r²SCAN predicts that Li5NbO5 (space group C2/m, No. 12) has a mean LO phonon frequency ωLO of 55 meV.
r²SCAN gives lithium hydrogen selenite (space group P212121, No. 19) a mean LO phonon frequency ωLO of 54 meV.